{"formula": "ThPd3Au4", "sg": "P4mm, tetragonal", "xc": "r²SCAN", "crystallographic density Dx [g/cc]": 15.29, "signed distance to the hull of all other phases (positive above) [meV/atom]": 53, "cohesive energy per atom [eV per atom]": 4.47, "density of states at the Fermi level [per eV per atom]": 0.21}
{"formula": "LiMg6InS8", "sg": "Fm-3m, cubic", "xc": "r²SCAN", "crystallographic density Dx [g/cc]": 3.04, "signed distance to the hull of all other phases (positive above) [meV/atom]": 15, "cohesive energy per atom [eV per atom]": 3.89}
{"formula": "Ti2GeO6", "sg": "P321, trigonal", "xc": "r²SCAN", "net spin moment [μ_B/atom]": 0.00}
{"formula": "ZnV2O6", "sg": "Ccce, orthorhombic", "xc": "r2SCAN+rVV10", "modulus of rigidity (G) [GPa]": 45, "tensile modulus [GPa]": 109}
{"formula": "Bi6ThTcO8(NO3)8 (0 0 1)", "sg": "Cm, monoclinic", "xc": "r2SCAN+rVV10", "E_surf [J m-2]": 0.16}
{"formula": "Sn2(BF4)F3", "sg": "Pnma", "xc": "r2SCAN+rVV10", "calculated smallest direct gap [eV]": 4.72}
{"formula": "Cs2CaH4", "sg": "I4/mmm, tetragonal", "xc": "r2SCAN+rVV10", "average volume per atom [Å³/atom]": 22.7}
{"formula": "Sr2Pr2O5", "sg": "R-3m, rhombohedral", "xc": "r²SCAN", "heat of formation [eV per atom]": -3.30}
{"formula": "Ba5In3HfTa3O18", "sg": "C2/m, monoclinic", "xc": "r²SCAN", "calculated smallest direct gap [eV]": 3.28}
{"formula": "MgCO3", "sg": "Pnma, orthorhombic", "xc": "HSE06", "calculated band gap [eV]": 6.73}
{"formula": "Li4Sn", "sg": "P213, cubic", "xc": "r2SCAN+rVV10", "modulus of rigidity (G) [GPa]": 19, "tensile modulus [GPa]": 45}
{"formula": "ZrPtGe", "sg": "P-6m2, hexagonal", "xc": "r²SCAN", "calculated band gap [eV]": 0.00}
{"formula": "VFeBi (3 1 1)", "sg": "F-43m, cubic", "xc": "r²SCAN", "E_surf [J m-2]": 0.95}
{"formula": "Ca48HfAl17", "sg": "P-1", "xc": "r²SCAN", "bulk modulus K [GPa]": 28}
{"formula": "Ta2Ga5Al", "sg": "P21", "xc": "r²SCAN", "crystallographic density Dx [g/cc]": 9.85, "signed distance to the hull of all other phases (positive above) [meV/atom]": 3, "cohesive energy per atom [eV per atom]": 4.46, "density of states at the Fermi level [per eV per atom]": 0.14}
{"formula": "NaBiO3", "sg": "R-3c", "xc": "r²SCAN", "bulk modulus K [GPa]": 67}
{"formula": "LiHf3N4", "sg": "Pm-3m, cubic", "xc": "r²SCAN", "calculated band gap [eV]": 0.00}
{"formula": "Li3YN2", "sg": "P-3m1", "xc": "r²SCAN", "crystallographic density Dx [g/cc]": 3.87, "signed distance to the hull of all other phases (positive above) [meV/atom]": 50, "cohesive energy per atom [eV per atom]": 3.97}
{"formula": "Sc5ZrN4 (10-18)", "sg": "P63/mmc, hexagonal", "xc": "r2SCAN+rVV10", "work function [eV]": 3.47}
{"formula": "OsPt3Si2", "sg": "P-4m2", "case": "(111) surface", "xc": "r²SCAN", "work function [eV]": 5.19}
{"formula": "Li2MgSiTe2Se2", "sg": "P1, triclinic", "xc": "r2SCAN+rVV10", "crystallographic density Dx [g/cc]": 3.72, "signed distance to the hull of all other phases (positive above) [meV/atom]": 29, "cohesive energy per atom [eV per atom]": 3.45}
{"formula": "Ba2SiS4", "sg": "P21/m, monoclinic", "xc": "r2SCAN+rVV10", "bulk modulus K [GPa]": 35}
{"formula": "In8Ga16PN23", "sg": "Pm, monoclinic", "xc": "HSE06", "calculated band gap [eV]": 1.91}
{"formula": "La2GdHfO5N", "sg": "Cmc21", "xc": "HSE06", "calculated band gap [eV]": 3.56}
{"formula": "SrAl2C2", "sg": "Pnma, orthorhombic", "xc": "r²SCAN", "average volume per atom [Å³/atom]": 13.6}
{"formula": "Ba3FeSi2O8", "sg": "C2/m", "case": "(010) surface", "xc": "r²SCAN", "E_surf [J m-2]": 0.69}
{"formula": "Pb2Sn7Te10", "sg": "P4/mmm, tetragonal", "xc": "r2SCAN+rVV10", "calculated band gap [eV]": 0.00}
{"formula": "MgAl2ZrN4", "sg": "P-3m1", "xc": "r²SCAN", "bulk modulus K [GPa]": 190}
{"formula": "TiO(CO3)", "sg": "P212121", "xc": "HSE06", "calculated smallest direct gap [eV]": 4.36}
{"formula": "Li31MnO8SCl15", "sg": "P4mm, tetragonal", "xc": "r²SCAN", "remark": "the magnetic order is undecided", "net spin moment [μ_B/atom]": 0.09}
{"formula": "Mg2Ni3Pt (01-15)", "sg": "R-3m, rhombohedral", "xc": "r²SCAN", "E_surf [J m-2]": 1.70}
{"formula": "Ni3Zn2Si", "sg": "P4/mmm", "case": "(103) surface, no spin", "xc": "r²SCAN", "work function [eV]": 4.91}